monoclinic Ga1 Ge1 Hf2 (space group P2_1/m); r2SCAN; elongation of the Wulff shape: 1.01; flatness of the equilibrium crystal shape: 1.04; average surface energy γ_avg of the Wulff particle: 1.586 J/m²; ΔE_f (5 nm particle): -0.451 eV atom⁻¹; Wulff crystal sphericity: 0.88
rhombohedral Au1 O2 Tl1 (space group R-3m); r2SCAN+rVV10; elongation of the Wulff shape: 1.55; flatness of the equilibrium crystal shape: 1; percentage area of the main crystallographic form in the equilibrium habit: 62 %; average surface energy γ_avg of the Wulff particle: 0.799 J/m²; ΔE_f (5 nm particle): -0.411 eV atom⁻¹; Wulff crystal sphericity: 0.88
orthorhombic C1 Ga1 Ta3 (space group Cmcm); r2SCAN; elongation of the Wulff shape: 1.14; flatness of the equilibrium crystal shape: 1.06; percentage area of the main crystallographic form in the equilibrium habit: 47.2 %; average surface energy γ_avg of the Wulff particle: 2.50 J/m²; ΔE_f (5 nm particle): -0.258 eV atom⁻¹; Wulff crystal sphericity: 0.91
orthorhombic Al1 Sc2 Si1 (space group Amm2); r2SCAN; elongation of the Wulff shape: 1.06; flatness of the equilibrium crystal shape: 1.165; percentage area of the main crystallographic form in the equilibrium habit: 58 %; average surface energy γ_avg of the Wulff particle: 1.28 J/m²; ΔE_f (5 nm particle): -0.445 eV atom⁻¹; Wulff crystal sphericity: 0.89
ZnBeTe2 (space group P-4m2); r2SCAN+rVV10; elongation of the Wulff shape: 1; flatness of the equilibrium crystal shape: 1.01; percentage area of the main crystallographic form in the equilibrium habit: 69 %; average surface energy γ_avg of the Wulff particle: 0.49 J/m²; ΔE_f (5 nm particle): -0.377 eV atom⁻¹; Wulff crystal sphericity: 0.905
titanium aluminum carbide 312 MAX phase; r2SCAN; elongation of the Wulff shape: 1.06; flatness of the equilibrium crystal shape: 1; percentage area of the main crystallographic form in the equilibrium habit: 41 %; average surface energy γ_avg of the Wulff particle: 2.26 J/m²; ΔE_f (5 nm particle): -0.648 eV atom⁻¹; Wulff crystal sphericity: 0.91
Li2SrI4 (space group C2/m); r2SCAN+rVV10; elongation of the Wulff shape: 1.031; flatness of the equilibrium crystal shape: 1.63; percentage area of the main crystallographic form in the equilibrium habit: 27 %; average surface energy γ_avg of the Wulff particle: 0.21 J/m²; ΔE_f (5 nm particle): -1.522 eV atom⁻¹; Wulff crystal sphericity: 0.89
Ni8Si2As (space group C2/m); r2SCAN+rVV10; elongation of the Wulff shape: 1; flatness of the equilibrium crystal shape: 1.047; percentage area of the main crystallographic form in the equilibrium habit: 23 %; average surface energy γ_avg of the Wulff particle: 2.13 J/m²; ΔE_f (5 nm particle): -0.163 eV atom⁻¹; Wulff crystal sphericity: 0.95
monoclinic Al1 In3 Sr3 (space group C2/m); r2SCAN+rVV10; elongation of the Wulff shape: 1.04; flatness of the equilibrium crystal shape: 1.27; percentage area of the main crystallographic form in the equilibrium habit: 29 %; average surface energy γ_avg of the Wulff particle: 0.716 J/m²; ΔE_f (5 nm particle): -0.316 eV atom⁻¹; Wulff crystal sphericity: 0.92
cubic In8 N7 Sr19 (space group Fm-3m); r2SCAN+rVV10; elongation of the Wulff shape: 1; flatness of the equilibrium crystal shape: 1; percentage area of the main crystallographic form in the equilibrium habit: 47 %; average surface energy γ_avg of the Wulff particle: 0.702 J/m²; ΔE_f (5 nm particle): -0.544 eV atom⁻¹; Wulff crystal sphericity: 0.94
tetragonal As4 Be1 Cd1 Sn2 (space group I-42m); r2SCAN+rVV10; elongation of the Wulff shape: 1; flatness of the equilibrium crystal shape: 1.07; percentage area of the main crystallographic form in the equilibrium habit: 47 %; average surface energy γ_avg of the Wulff particle: 0.844 J/m²; ΔE_f (5 nm particle): -0.045 eV atom⁻¹; Wulff crystal sphericity: 0.96
rhombohedral ordered YTe0.5Se0.5 (space group R3m); r2SCAN; elongation of the Wulff shape: 1.25; flatness of the equilibrium crystal shape: 1; percentage area of the main crystallographic form in the equilibrium habit: 53 %; average surface energy γ_avg of the Wulff particle: 0.593 J/m²; ΔE_f (5 nm particle): -1.561 eV atom⁻¹; Wulff crystal sphericity: 0.88
rhombohedral La1 O2 Y1 (space group R-3m); r2SCAN (remark: with most of the surface rearranged); elongation of the Wulff shape: 1.25; flatness of the equilibrium crystal shape: 1; percentage area of the main crystallographic form in the equilibrium habit: 42 %; average surface energy γ_avg of the Wulff particle: 0.80 J/m²; ΔE_f (5 nm particle): -2.933 eV atom⁻¹; Wulff crystal sphericity: 0.94
rhombohedral As2 Te4 Zr5 (space group R-3m); r2SCAN+rVV10; elongation of the Wulff shape: 1; flatness of the equilibrium crystal shape: 4.71; percentage area of the main crystallographic form in the equilibrium habit: 70 %; average surface energy γ_avg of the Wulff particle: 0.411 J/m²; ΔE_f (5 nm particle): -1.047 eV atom⁻¹; Wulff crystal sphericity: 0.62
orthorhombic B4 Ta1 W2 (space group Immm); r2SCAN+rVV10; elongation of the Wulff shape: 1.07; flatness of the equilibrium crystal shape: 1.06; average surface energy γ_avg of the Wulff particle: 2.59 J/m²; ΔE_f (5 nm particle): -0.313 eV atom⁻¹; Wulff crystal sphericity: 0.90
monoclinic N2 O3 Zr8 (space group C2/m); r2SCAN; elongation of the Wulff shape: 1.02; flatness of the equilibrium crystal shape: 1.09; percentage area of the main crystallographic form in the equilibrium habit: 19 %; average surface energy γ_avg of the Wulff particle: 1.79 J/m²; ΔE_f (5 nm particle): -1.722 eV atom⁻¹; Wulff crystal sphericity: 0.95
orthorhombic iridium diselenide (space group Pnma); r2SCAN; elongation of the Wulff shape: 1.33; flatness of the equilibrium crystal shape: 1.19; percentage area of the main crystallographic form in the equilibrium habit: 29 %; average surface energy γ_avg of the Wulff particle: 0.809 J/m²; ΔE_f (5 nm particle): -0.284 eV atom⁻¹; Wulff crystal sphericity: 0.90
NaAgBi (space group P-6m2); r2SCAN; elongation of the Wulff shape: 1; flatness of the equilibrium crystal shape: 1.617; average surface energy γ_avg of the Wulff particle: 0.40 J/m²; ΔE_f (5 nm particle): -0.135 eV atom⁻¹; Wulff crystal sphericity: 0.90
cubic ordered Cd0.125Zn0.875Se (space group F-43m); r2SCAN+rVV10; elongation of the Wulff shape: 1; flatness of the equilibrium crystal shape: 1; percentage area of the main crystallographic form in the equilibrium habit: 97 %; average surface energy γ_avg of the Wulff particle: 0.536 J/m²; ΔE_f (5 nm particle): -0.703 eV atom⁻¹; Wulff crystal sphericity: 0.91
trigonal Co4 Fe3 Ge2 (space group P-3m1); r2SCAN; elongation of the Wulff shape: 1; flatness of the equilibrium crystal shape: 1; average surface energy γ_avg of the Wulff particle: 2.024 J/m²; ΔE_f (5 nm particle): 0.029 eV atom⁻¹; Wulff crystal sphericity: 0.93
hexagonal Fe1 Sc2 Tc3 (space group P6_3/mmc); r2SCAN; elongation of the Wulff shape: 1; flatness of the equilibrium crystal shape: 1.05; percentage area of the main crystallographic form in the equilibrium habit: 26 %; average surface energy γ_avg of the Wulff particle: 2.353 J/m²; ΔE_f (5 nm particle): 0.013 eV atom⁻¹; Wulff crystal sphericity: 0.98
rhombohedral Ge1 In1 Se1 (space group R-3m); r2SCAN+rVV10; elongation of the Wulff shape: 1; flatness of the equilibrium crystal shape: 5.32; percentage area of the main crystallographic form in the equilibrium habit: 74 %; average surface energy γ_avg of the Wulff particle: 0.29 J/m²; ΔE_f (5 nm particle): -0.329 eV atom⁻¹; Wulff crystal sphericity: 0.59
tetragonal Ba2 Cu1 O6 W1 (space group I4/mmm); r2SCAN; elongation of the Wulff shape: 1; flatness of the equilibrium crystal shape: 1.06; percentage area of the main crystallographic form in the equilibrium habit: 58 %; average surface energy γ_avg of the Wulff particle: 0.856 J/m²; ΔE_f (5 nm particle): -2.408 eV atom⁻¹; Wulff crystal sphericity: 0.91
NbMo3B4 (space group Amm2); r2SCAN; elongation of the Wulff shape: 1.03; flatness of the equilibrium crystal shape: 1.02; percentage area of the main crystallographic form in the equilibrium habit: 51 %; average surface energy γ_avg of the Wulff particle: 2.96 J/m²; ΔE_f (5 nm particle): -0.352 eV atom⁻¹; Wulff crystal sphericity: 0.93